Pt2GeSi in Pmc21 | HISS | density of electronic states g(E) within roughly 0.4 eV on either side of the Fermi level 0.190 states/eV per atom
Ru6NbTa2Ti3 in P4mm | PBEsol | density of electronic states g(E) within roughly 0.4 eV on either side of the Fermi level 1.009 states/eV per atom
Al8Mn4Y in I4/mmm | LDA | density of electronic states g(E) within roughly 0.4 eV on either side of the Fermi level 0.707 states/eV per atom
InZnTi4N2 in P-6m2 | HSE03 | density of electronic states g(E) within roughly 0.4 eV on either side of the Fermi level 0.367 states/eV per atom
Mn4NbTi3 in Pmmm | TM (remark: doubtful: the average over energy may be far from the value at the Fermi level itself, and can even change the other way) | density of electronic states g(E) within roughly 0.4 eV on either side of the Fermi level 1.059 states/eV per atom
Y3InO in P63/mmc, S substituting for O, 1 in 6 | r²SCAN+D3(BJ)-ATM | density of electronic states g(E) within roughly 0.4 eV on either side of the Fermi level 0.794 states/eV per atom
famatinite-type Cu3AsSe4, Ru substituting for Cu (site 2 of 2), on 1 of 12 sublattice sites | HSE06 | density of electronic states g(E) within roughly 0.4 eV on either side of the Fermi level 0.207 states/eV per atom
BiNiLa3 in R-3m | N12 | density of electronic states g(E) within roughly 0.4 eV on either side of the Fermi level 1.349 states/eV per atom
antiperovskite InNi3N | SCAN+rVV10 | density of electronic states g(E) within roughly 0.4 eV on either side of the Fermi level 0.374 states/eV per atom
Sn2Zn3Au2 in P63/mmc | r2SCAN | density of electronic states g(E) within roughly 0.4 eV on either side of the Fermi level 0.309 states/eV per atom
6R-TaSe2 in R3m | rVV10 | density of electronic states g(E) within roughly 0.4 eV on either side of the Fermi level 0.575 states/eV per atom
MoCoP2 in P63/mmc | HSE06 | density of electronic states g(E) within roughly 0.4 eV on either side of the Fermi level 0.312 states/eV per atom
V2MgO4 in R3m, neutral Mg vacancy (6-fold site), 28-atom simulation cell | PBEsol | density of electronic states g(E) within roughly 0.4 eV on either side of the Fermi level 0.583 states/eV per atom | spin polarization P close to the Fermi level 79.66 % | total spin moment per cell 14 Bohr magnetons | maximum local spin moment 1.513 Bohr magnetons
WNb3O6 in P1 | HSEsol (remark: doubtful: the cell's symmetry or starting geometry may have kept it from a lower structure) | density of electronic states g(E) within roughly 0.4 eV on either side of the Fermi level 0.472 states/eV per atom
Y3MoC3 in Cmcm, La substituting for Y (site 1 of 2), 8.33% La | PBEsol | density of electronic states g(E) within roughly 0.4 eV on either side of the Fermi level 0.403 states/eV per atom
Al3In2PdY3 in P31m, neutral Pd on the Y site, 27-atom simulation cell | HSE06 | density of electronic states g(E) within roughly 0.4 eV on either side of the Fermi level 0.329 states/eV per atom